First-principles data

Compound	Symmetry	Method	Wavenumber of the lowest-lying optical phonon at the Brillouin zone centre (negative if imaginary) [cm⁻¹]
FePtNi	P3m1	SevenNet-l3i5 (machine-learned potential)	47.34